DFT results

Q: What does DFT-HSE06 give for the Pt_Si-Liᵢ complex in diamond cubic Si (charge -1, spin 1, about Cs symmetry, nucleus: Pt with 4 Si at 2.32 to 2.35 Å and 1 Li at 2.45 Å, part of the defect and with the most spin) (remark: transition-metal guests' couplings missed their lab check; the ground state is unsure; sensitive to the k-mesh; rough, as it's sensitive to the k-mesh; the orbital term is left out, and may be large)?
A: The axial ¹⁹⁵Pt hyperfine coupling b (A∥ = a + 2b) is -116 MHz.